Calculated properties

Mg3FeB8 (magnesium iron boride) (space group Cmmm) was studied in PET-OMat-S (machine-learned potential), where its formation energy per atom equals -0.11 eV/atom.
intermetallic Ca2Co10Bi3 (space group R3m) was studied in PBE, where its formation energy per atom equals 0.22 eV/atom.
BaV3Mn4O12 (barium vanadium manganese oxide) (space group P1) was studied in PBE+U, where its formation energy per atom equals -2.27 eV/atom.
intermetallic HfFeCo3Ni3 (space group P4mm) was studied in PBE, where its formation energy per atom equals -0.18 eV/atom.
Within PBE, Mg2Cd2SSeTe2 (space group Pmm2) is found to have a formation energy per atom of -0.79 eV/atom.
Within AM05, LuGa2AlO6 (space group R3) (remark: doubtful: it includes the strain energy of another functional's geometry) is found to have a formation energy per atom of -2.54 eV/atom.
KScSTe (space group Pmm2) was studied in PET-OMAD-S (machine-learned potential), where its formation energy per atom equals -1.26 eV/atom.
Within MACE-MPA-0 (machine-learned potential), MnHgSe2 (manganese mercury selenide) (space group R3m) (remark: not the ground state) is found to have a formation energy per atom of -0.33 eV/atom.
In the lab, SiC (F-43m) shows a formation enthalpy of -65.3 kJ/mol (β, cubic, 298 K). Within LDA, 3C-silicon carbide (space group F-43m) is found to have a formation energy per atom of -0.26 eV/atom.
Within PBE, ordered Ta0.75Nb0.25C (space group Pmm2) is found to have a formation energy per atom of -0.23 eV/atom.
Measurements on PI3 (P63) find a formation enthalpy of -10.9 kcal/mol, or -0.118 eV/atom (hexagonal, 298 K). PI3 (space group P63) was studied in r2SCAN+D3(BJ), where its formation energy per atom equals -0.33 eV/atom.
Within PBE, intermetallic YZn5 (space group P6/mmm) is found to have a formation energy per atom of -0.29 eV/atom.
Within PET-MAD-S 1.6 (machine-learned potential), PbCuPF (space group P4/mmm) is found to have a formation energy per atom of -0.67 eV/atom.
ordered Sn0.625Si0.375 (space group P3m1) was studied in RPBE (remark: doubtful: it includes the strain energy of another functional's geometry), where its formation energy per atom equals 0.21 eV/atom.
BaBeTe2 (barium beryllium telluride) (space group P3m1) was studied in PBE, where its formation energy per atom equals -0.57 eV/atom.
HgSb3 (mercury antimonide) (space group I4/mmm) was studied in PBE, where its formation energy per atom equals 0.22 eV/atom.
Ag5PdSn2 (space group Pmm2) was studied in SevenNet-l3i5 (machine-learned potential), where its formation energy per atom equals -0.11 eV/atom.
PdNiB (palladium nickel boride) (space group Pmn21) was studied in WC, where its formation energy per atom equals -0.18 eV/atom.
HfVO4 (space group I-4m2) (started as F222) was studied in PBEsol, where its formation energy per atom equals -2.96 eV/atom.
ZrPdNi2Si4 (space group Pm) was studied in LDA (remark: doubtful: it includes the strain energy of another functional's geometry), where its formation energy per atom equals -0.55 eV/atom.
Within PET-OMat-S (machine-learned potential), Pt7Si4 (platinum silicide) (space group Imm2) is found to have a formation energy per atom of -0.56 eV/atom.
Within PBE, Pb2SnTaO6 (space group P4/mmm) (remark: doubtful: it includes the strain energy of another functional's geometry) is found to have a formation energy per atom of -1.67 eV/atom.
Within rev-vdW-DF2, MoReSe2Te2 (space group P3m1) is found to have a formation energy per atom of -0.18 eV/atom.
Within SevenNet-l3i5 (machine-learned potential), BaSr2Sn3O9 (barium strontium tin oxide) (space group P4/mmm) is found to have a formation energy per atom of -2.18 eV/atom.
KRbVF6 (space group F-43m) was studied in PBE, where its formation energy per atom equals -2.88 eV/atom.
Experiment gives BiF3 (cubic, Fm-3m) a formation enthalpy of -904 kJ/mol. Within PET-MAD-S 1.6+D3(BJ) (machine-learned potential), BiF3 (bismuth fluoride) (space group P63/mmc) is found to have a formation energy per atom of -2.63 eV/atom.
TiTaC2 (titanium tantalum carbide) (space group R-3m) was studied in PET-OMAD-S (machine-learned potential), where its formation energy per atom equals -0.88 eV/atom.
Within WC, LaTiY2O6 (lanthanum titanium yttrium oxide) (space group P3m1) (remark: doubtful: it includes the strain energy of another functional's geometry) is found to have a formation energy per atom of -3.25 eV/atom.
W2MoSi6 (space group C2/m) was studied in r2SCAN, where its formation energy per atom equals -0.37 eV/atom.
Within PBEsol, MgIn2O4 (magnesium indium oxide) (space group I4/mmm) is found to have a formation energy per atom of -1.56 eV/atom.
Within PBE+D4, La2SSe2 (space group P-6m2) is found to have a formation energy per atom of -1.79 eV/atom.
Within LDA, Pb2ScNbO6 (lead scandium niobate) (space group Amm2) is found to have a formation energy per atom of -2.65 eV/atom.